compound; symmetry; method; remark; result
Be1 S1 Te3 Zn3; Cm; DFT (r2SCAN); -; "directionally averaged hole effective mass (harmonic mean) 0.297 m0; highest zone-center phonon frequency of the computed cell 483.4 1/cm; enthalpy of mixing ΔH_mix from the I-42m end members BeZn3Te4 and BeZn3S4 34.89 meV per atom"
Al2 N4 Sc1 Y1; C2/m; DFT-PBEsol; -; "directionally averaged hole effective mass (harmonic mean) 0.468 m0; Hill shear modulus 114.1 GPa; E_Hill 287.8 GPa; Poisson's ratio (Hill) 0.261; v_L (polycrystal) 8.583 km/s"
Zn2Al3InO8; R-3m; DFT (r2SCAN); -; "directionally averaged hole effective mass (harmonic mean) 1.771 m0; highest zone-center phonon frequency of the computed cell 716.4 1/cm; enthalpy of mixing ΔH_mix from the Fd-3m end members ZnAl2O4 and ZnIn2O4 51.30 meV per atom"
Ca2AsPS6; R3; r2SCAN+D3(BJ); -; "directionally averaged hole effective mass (harmonic mean) 1.628 m0; highest zone-center phonon frequency of the computed cell 572.9 1/cm; enthalpy of mixing ΔH_mix from the R-3 end members CaPS3 and CaAsS3 3.061 meV per atom"
CsCdP; P-6m2; PBEsol+D3(BJ); -; directionally averaged hole effective mass (harmonic mean) 0.202 m0
Ca4 N1 Sb1 Te1; Cmcm; r2SCAN+rVV10; -; directionally averaged hole effective mass (harmonic mean) 0.303 m0
Cd2As2O7; C2/c; r2SCAN+rVV10; doubtful; directionally averaged hole effective mass (harmonic mean) 1.573 m0
Br3 Ca1 Sb1 Sr2; P4/mmm; PBEsol+D3; -; "directionally averaged hole effective mass (harmonic mean) 0.270 m0; Hill shear modulus 18.75 GPa; E_Hill 47.00 GPa; c11 78.84 GPa; c12 5.24 GPa; c13 6.86 GPa"
Bi2 Ca2 S1 Sr2; I4/mmm; TASK; -; directionally averaged hole effective mass (harmonic mean) 0.411 m0
Au1 Cu1 Ga2 O4; P-6m2; DFT (r2SCAN); -; directionally averaged hole effective mass (harmonic mean) 0.469 m0
Br2 Cl1 Cs3 I3 K3; Cm; EV93; doubtful; directionally averaged hole effective mass (harmonic mean) 1.921 m0
Cu4 S3 Se5 Si2 Zn2; P1; r2SCAN+rVV10+SOC; -; directionally averaged hole effective mass (harmonic mean) 0.566 m0
Al1 As5 Ga2 In2; R3m; TM; -; directionally averaged hole effective mass (harmonic mean) 0.111 m0
PoTe3Se8; C2; rVV10; -; "directionally averaged hole effective mass (harmonic mean) 0.154 m0; Hill shear modulus 16.22 GPa; E_Hill 40.93 GPa; highest zone-center phonon frequency of the computed cell 172.1 1/cm; enthalpy of mixing ΔH_mix from the C2 end members TeSe2 and PoSe2 3.455 meV per atom; Poisson's ratio (Hill) 0.261"
As4 Cd1 Ga2 Sn1; I-42m; HISS; -; directionally averaged hole effective mass (harmonic mean) 0.126 m0
Cd4Bi6O13; Amm2; MS-PBEl; -; directionally averaged hole effective mass (harmonic mean) 1.516 m0
Se6 Sn2 Te1; P-31m; HSE06+D3(BJ); -; "directionally averaged hole effective mass (harmonic mean) 0.401 m0; Hill shear modulus 20.57 GPa; E_Hill 52.21 GPa; c11 99.60 GPa; c12 36.06 GPa; c13 18.02 GPa"
Be3 Se5 Te1 Zn3; Cm; hybrid DFT (HSE06); -; "directionally averaged hole effective mass (harmonic mean) 0.340 m0; Hill shear modulus 36.28 GPa; E_Hill 91.88 GPa; highest zone-center phonon frequency of the computed cell 505.9 1/cm; enthalpy of mixing ΔH_mix from the R3m end members BeZnTe2 and BeZnSe2 33.15 meV per atom; Poisson's ratio (Hill) 0.266"
Ba4 Hf3 O12 Ti1; Amm2; AM05; doubtful; directionally averaged hole effective mass (harmonic mean) 1.273 m0
Ba1 Cl4 F2 Si1; I4/mmm; DFT (r2SCAN); doubtful; directionally averaged hole effective mass (harmonic mean) 2.794 m0
Cd5 Mg1 S2 Te4; P3m1; DFT (r2SCAN); -; directionally averaged hole effective mass (harmonic mean) 0.320 m0
Ca1 Cl1 N1 Sr1; R3m; DFT (r2SCAN); doubtful; directionally averaged hole effective mass (harmonic mean) 2.817 m0
Cd1 Te3 Zn2; Cmc2_1; DFT-PBEsol; -; "directionally averaged hole effective mass (harmonic mean) 0.204 m0; Hill shear modulus 19.70 GPa; E_Hill 51.83 GPa; Poisson's ratio (Hill) 0.316; v_L (polycrystal) 3.548 km/s"
Cs4 I2 O1; I4/mmm; DFT (r2SCAN); doubtful; directionally averaged hole effective mass (harmonic mean) 1.107 m0
NaLuTe2; R-3m; AM05; -; directionally averaged hole effective mass (harmonic mean) 0.283 m0
ordered Hf0.75Zr0.25O2; P-43m; DFT (r2SCAN); doubtful; directionally averaged hole effective mass (harmonic mean) 2.194 m0
Ca2ZnO3; C2/m; BEEF-vdW; doubtful; directionally averaged hole effective mass (harmonic mean) 1.744 m0
Au1 Cl1 Cs3 I2 Na1; Pm; AK13; doubtful; directionally averaged hole effective mass (harmonic mean) 5.827 m0
SrPbF6 (strontium hexafluoroplumbate); Fm-3m; DFT-PBEsol; doubtful; directionally averaged hole effective mass (harmonic mean) 5.629 m0
La2YLuO6; P21/c; DFT (r2SCAN); -; directionally averaged hole effective mass (harmonic mean) 1.155 m0
Cs3RbNa4Se2Te2; I4mm; DFT (r2SCAN); -; "directionally averaged hole effective mass (harmonic mean) 1.088 m0; highest zone-center phonon frequency of the computed cell 200.2 1/cm; enthalpy of mixing ΔH_mix from the P4mm end members Rb2Na2SeTe and Cs2Na2SeTe 0.828 meV per atom"
In5NP3As; Imm2; DFT (r2SCAN); doubtful: the gap is so narrow that the bands may be inverted; directionally averaged hole effective mass (harmonic mean) 0.065 m0